Computed values

Q: What does PET-OMAD-S (machine-learned potential) give for NbTaSe3 (space group P2_1/m) (uniaxial strain ε = +1.5% along [010])?
A: The volume per atom is 19.7 Å³/atom.

Task: estimate the DFT (PBEsol) result for Y6ScGaN8 (space group P2/m) (-2.4% biaxial strain in the (001) plane).
Answer: maximum first-shell bond length around nitrogen 2.401 Å and εzz (z normal to the (001) plane) 1.279 %

Q: What does GFN1-xTB (tight binding) give for Ga5AlP6 (space group Cm) (+4.5% biaxial strain in the (001) plane, other dimensions held)?
A: The strain energy per atom is 40.74 meV atom⁻¹ and the mean biaxial stress (tension positive) is 5.857 GPa.

Q: What does PBE+U give for a 2D sheet of ordered W0.5Mo0.5Te2?
A: The ionization potential is 4.82 eV.

Q: What does rev-vdW-DF2 give for ReTiTe4 (space group P-6m2) (at p = 2 GPa)?
A: The N(E) within ~0.2 eV of EF is 0.744 states/eV per atom and the spin polarization near EF is 2.25 %.

Task: estimate the PBE+D3(BJ) result for CdNiO4 (space group Amm2) (at p = 10 GPa).
Answer: maximum first-shell bond length around oxygen 2.476 Å and relative volume variation -6.224 %

Q: What does DFT-LDA give for Sn8ZnNi (space group C222) (-0.75% isotropic strain within the (100) plane) (remark: doubtful)?
A: The N(E) within ~0.2 eV of EF is 0.502 states/eV per atom.

Q: What does optB88-vdW give for ordered Sn0.125Ge0.875 (space group Amm2) (+2% axial strain along [100] at fixed cross-section)?
A: The N(E) within ~0.2 eV of EF is 0.062 states/eV per atom, the strain energy per atom is 2.865 meV atom⁻¹ and the uniaxial stress σ (positive in tension) is 1.780 GPa.

Q: What does DFT (r2SCAN) give for IrAl (space group P3m1) (-3% biaxial strain in the (0001) plane)?
A: The computed band gap is 0.00 eV.

Q: What does DFT (PBEsol) give for LaLiTe2O8 (space group I-4) (remark: doubtful)?
A: The hole conductivity effective mass (directional harmonic mean) is 3.554 m₀.

Task: estimate the r2SCAN+rVV10 result for ScMg4RbAs4 (space group P2/m) (remark: doubtful: it includes the strain energy of another functional's geometry).
Answer: heat of formation -0.84 eV/atom

Q: What does rev-vdW-DF2 give for wurtzite SiC (uniaxial strain ε = -0.75% along [11-20])?
A: The hole conductivity effective mass (directional harmonic mean) is 0.702 m₀, the strain energy per atom is 0.887 meV atom⁻¹ and the uniaxial stress σ (positive in tension) is -3.637 GPa.
In the lab, unstrained SiC (6H, P63mc) shows a hole mass of 1 m_e.